Compound; Space group; Case; Theory; Remark; Result
gaseous [Re(CO)5]2; -; -; PBE0-D3(BJ); -; "dipole moment 0.00 D; HOMO eigenvalue -7.10 eV; calculated H-L gap 5.01 eV; ZPE 228.0 kJ mol⁻¹; standard-state entropy at 298 K 678 J/(mol K); harmonic frequency of the mode with the highest IR intensity 2118 cm-1"
an isolated pair of neutral N and Na atoms; -; lowest electronic state found, the interaction energy over the bare nuclei's repulsion; scalar-relativistic r2SCAN; not checked against measurements; "ratio of the interatomic potential to the unscreened nuclear Coulomb repulsion at 0.07 Å 0.634; ratio of the interatomic potential to the unscreened nuclear Coulomb repulsion at 0.1 Å 0.538; ratio of the interatomic potential to the unscreened nuclear Coulomb repulsion at 0.125 Å 0.472; ratio of the interatomic potential to the unscreened nuclear Coulomb repulsion at 0.15 Å 0.417; ratio of the interatomic potential to the unscreened nuclear Coulomb repulsion at 0.2 Å 0.336; ratio of the interatomic potential to the unscreened nuclear Coulomb repulsion at 0.25 Å 0.277"
the gas-phase dissociative ionization e⁻ + MnI(CO) → Mn(CO)⁺ + I + 2 e⁻; -; -; B2GP-PLYP-D3(BJ)//ωB97X-D3(BJ); "not checked against measurements; spin-contaminated"; 0 K thermochemical threshold energy 9.33 eV
CH3CH(CH3)NCCH2 on Ni/Si-terminated NiSi(111); -; -; detailed balance with unit sticking on r2SCAN+rVV10//rev-vdW-DF2; the same calculation in rev-vdW-DF2 missed its lab check on binding energies; "log10(k_des/s⁻¹) at 200 °C -11.5; log10(k_des/s⁻¹) at 300 °C -6.1; log10(k_des/s⁻¹) at 400 °C -2.3"
SiClI2 on Co/Si-terminated CoSi(100); -; -; optB88-vdW//rev-vdW-DF2; the same calculation in rev-vdW-DF2 missed its lab check; E_f (vs. HCl(g), SiH4(g), HI(g), H2(g)) -4.68 eV
hydrogenated amorphous silicon carbonitride (SiCN:H) with 39% H (modelled as Si36N22C28H54); -; reaction Si-N + HBr → Si-Br + H-N of one molecule with one Si-N bond, at one 1.77 Å bond picked for a low transition state, with the attacked Si bonded to 1 H, 1 N and 2 C, and the leaving N to 1 H and 2 Si at angles of 114° and 121° to the bond, at the transition state; r2SCAN+rVV10; "the glass is a bond-switching model; the highest of 2 saddles"; "imaginary wavenumber ν̃‡ with the spectator glass atoms fixed 69 cm-1; Si···N separation of the attacked centre and the leaving atom 1.81 Å; distance between the attacked Si and the Br of the molecule 3.42 Å; distance between the Br of the molecule and the transferred H 1.54 Å; distance between the leaving N and the transferred H 1.75 Å"
amorphous 3:1:2 indium-gallium-zinc oxide; -; "In atom (bonded to 6 O; 3.72 Å from the defect) at interstitial H (charge +1; as a hydroxyl; nearest metals Ga at 2.4 Å, In at 2.6 Å, In at 2.6 Å, Zn at 2.7 Å and In at 2.8 Å)"; r²SCAN; "such values missed their lab check, which had only other elements; a learned potential made the glass"; "¹¹⁵In quadrupolar coupling constant C_Q 260 MHz; EFG asymmetry parameter η 0.34"
an isolated pair of neutral Zr and Re atoms; -; lowest electronic state found, relative to the separate atoms; scalar-relativistic r2SCAN; "not checked against measurements; r2SCAN's free Zr atom has a configuration that isn't the lowest in CCSD(T); lacks spin-orbit coupling, which matters here"; "E_int at R = 1.1 Å 131.3 eV; E_int at R = 1.2 Å 78.10 eV; E_int at R = 1.3 Å 45.25 eV; E_int at R = 1.4 Å 24.84 eV; E_int at R = 1.5 Å 12.30 eV; E_int at R = 1.6 Å 4.834 eV"
cubic TiN; Fm-3m, cubic; freestanding [100]-oriented nanowire, 1.19 nm in diameter,, 50-atom Ti25N25 repeat unit; PBEsol on rescaled r2SCAN geometries; not checked against measurements; "excess energy with respect to bulk at 0 K 0.354 eV/atom; surface excess energy based on nominal area at 0 K 1.81 J m⁻²"
Cu2O(100) with 5.6 bridging OH per nm² (a model of copper's native oxide), carrying the product of O-H* + RuO4 → O-RuO3(OH)*; -; reaction RuO3(OH)* + H2 → RuHO3* + H2O, 1.43 nm² slab cell, gas phase at 10 Pa; transition-state theory on r2SCAN+rVV10; "not checked against measurements; a higher saddle may lie on the way; a lower path may exist; a spin crossing wasn't calculated; its electronic state is in doubt; the precursor's own reaction is doubtful; with estimated vibrations"; "log10 of the net rate per site in s⁻¹ at 150 °C, for this reaction in the absence of competing ones -10.3; log10 of the net rate per site in s⁻¹ at 250 °C, for this reaction in the absence of competing ones -7.8; log10 of the net rate per site in s⁻¹ at 350 °C, for this reaction in the absence of competing ones -6.1; log10 of the net rate per site in s⁻¹ at 450 °C, for this reaction in the absence of competing ones -4.8"
an isolated pair of neutral B and Bi atoms; -; lowest electronic state found, relative to the separate atoms; scalar-relativistic CCSD(T); not checked against measurements; E_int at R = 0.7 Å 241.3 eV
monoclinic Ga2O3; -; (O_i–O_i) defect complex, charge +1, spin 1/2, about C1 symmetry, nucleus: Ga with 6 O at 1.92 to 2.08 Å, 2.94 Å from the atom with the most spin; DD-PBE0 on HSE06 geometries; this charge is never the stable one; "CQ(⁶⁹Ga) -12.9 MHz; atomic spin population (Voronoi partitioning) -0.002 electrons"
clean Ru(0001) single-crystal surface; -; ordered monolayer of the phosphonic acid C8H19O3P (R-PO(OH)2 → RPO3* + H2, R = octyl), 4.54 molecules/nm², 2 per cell; BEEF-vdW on rev-vdW-DF2 geometries; not checked against measurements; "average reaction energy per adsorbate (uncoated surface and gas as reference, negative = favourable) -1.79 eV; bare-substrate work function 5.23 eV"
amorphous indium zinc oxide with an atomic In:Zn ratio of 1:1; -; "Zn atom (neighbours O at 1.89, 1.93 and 1.99 Å; H at 1.66 Å; nearest metal Zn at 2.95 Å; 1.66 Å from the defect) at interstitial H (charge -1; as H on metal; nearest metals Zn at 1.7 Å, In at 1.9 Å, Zn at 2.5 Å, Zn at 3.2 Å and In at 3.3 Å)"; HSE06 ΔSCF on r2SCAN geometries; "not checked against measurements; a learned potential made the glass; usually not the lowest form at this charge; without the cell's charged background, about 0.2 eV higher per unit of positive charge"; Zn 2p core-level shift (CLS) from the mean Zn binding energy in the pristine film -0.26 eV
aqueous conversion of [Co(HO2)(H2O)5]²⁺ (octahedral, quintet, ligand bound by 1 O, protonated at O) to [Co(HO2)(H2O)5]²⁺ (octahedral, singlet, ligand bound by 1 O, protonated at O); -; ligand, in any protonation state: peroxide; r2SCAN-D4/SMD//B3LYP-D4 with no outer waters; "not checked against measurements; a ligand is largely a radical, so the oxidation state is only formal"; change in standard Gibbs free energy at 25 °C 12.5 kJ mol⁻¹
clean (110) facet of W; -; "tetrakis(dimethylamido)molybdenum adsorbed on a full inhibitor layer of aniline (bound by aniline → C6H6N* + ½ H2; 2.0 per nm²), less one molecule per cell,, 1.48 nm² slab cell, gas phase at 10 Pa"; transition-state theory on rev-vdW-DF2//r2SCAN+rVV10; "not checked against measurements; with estimated vibrations"; common logarithm of the fraction of sites occupied by the intact molecule at equilibrium at 250 °C, disregarding reactions 0.0
cubic AgTe3; Im-3m, cubic; r2SCAN lattice parameters and atomic positions; r2SCAN + Boltzmann transport with a constant mean free path; "not checked against measurements; without dispersion, so weakly bound layers or chains may lie too far apart; the lattice has imaginary phonons at 295 K in one or more functionals"; "transverse orbital magnetoresistance Δρ/ρ at Bλ = 100 T nm (averaged over three axes) 4.4 %; transverse orbital magnetoresistance Δρ/ρ at Bλ = 1000 T nm (averaged over three axes) 66 %; relative resistivity change from orbital motion in a longitudinal magnetic field, averaged over three axes at Bℓ = 100 T nm 1.5 %; relative resistivity change from orbital motion in a longitudinal magnetic field, averaged over three axes at Bℓ = 1000 T nm 14 %"
polar Pca2₁ phase of Hf0.5Zr0.5O2 with 6.25 cat.% Gd and compensating vacancies on 1.56% of O sites; -; (001) film with εxx = εyy = +3% in the film plane, one quasirandom Hf15Zr15Gd2O63 supercell, monodomain, index 1 for the long axis, index 3 for the polarization direction relative to fluorite; DFT-LDA; not checked against measurements; "C11 233 GPa; C22 342 GPa; C33 320 GPa; C23 104 GPa; C13 76 GPa; C12 64 GPa"
4H-SiC; P63mc; vacancy of C, 4H polytype, charge +1, spin 1/2, on the quasi-cubic site of C, about Cs symmetry, nucleus: Si with 4 C at 1.88 to 1.90 Å, 3.03 Å from the atom with the most spin, mean of 2 alike; HSE; -; "atomic spin population (Voronoi partitioning) 0.010 electrons; s-projected spin magnetization within the atom's PAW sphere 0.002 electrons; Np↑ − Np↓ in the atom's PAW sphere 0.004 electrons; d-projected spin magnetization within the atom's PAW sphere 0.001 electrons"
bond cleavage in gaseous AlCl2(NH2)⁻ yielding AlCl(NH2)⁻ and a neutral Cl atom; -; -; ωB97M-V//ωB97X-D3(BJ); not checked against measurements; ΔE of dissociation at 0 K 3.89 eV
CH3CH2CH2(ads) → CH3CHCH2(ads) + H(ads) on Si-terminated IrSi(011) (axes b < a < c); -; -; RPBE//rev-vdW-DF2; not checked against measurements; surface reaction energy ΔE, each adsorbate in its own cell 0.73 eV
aqueous [Co(C2H8N2)(OH)(H2O)2]⁺; -; "trigonal bipyramidal, quartet, ligand bound by 2 amine N; ligand, in any protonation state: ethylenediamine"; ωB97M-V/SMD//B3LYP-D4 with no outer waters; -; "E(HOMO) -9.246 eV; LUMO energy (may be a diffuse state) 0.668 eV; Gibbs energy of solvation in a continuum solvent -315.0 kJ mol⁻¹; dipole moment about the center of mass 7.53 D"
gaseous SiH(NH2); -; name: amidohydridosilicon; binary-encounter-Bethe (BEB) theory on Hartree-Fock orbitals with an ωB97M-V threshold; not checked against measurements; "peak value of the total electron ionisation cross-section Q_ion 6.64 Å²; electron kinetic energy at the ionisation cross-section peak (E_peak) 62 eV"
(-111)-oriented monoclinic ZrO2 after surface hydroxylation (4.5 × 10¹⁴ OH/cm² in bridging sites); -; "surface O atom (bonded to H and Zr, and to C of the adsorbate; 0.7 Å above the adsorbate-free surface's top heavy atom) beside intact adsorbed acetylacetone (enol), at a coverage of 0.75/nm²"; r2SCAN+rVV10; "at best metastable, as a reacted form is lower; a bond of the surface opens"; "O–H bond length 0.97 Å; O–Zr bond length 2.42 Å; interatomic distance of the O-C bond (substrate to adsorbate) 1.50 Å"